First-principles data

- Cr$_2$Br$_3$Cl$_3$, 2D sheet: PBEsol (remark: doubtful: the cell and its end members may not have kept one structure) ΔE$_{mix}$ vs. isostructural 2D CrBr$_3$ and 2D CrCl$_3$ 3.700 meV/atom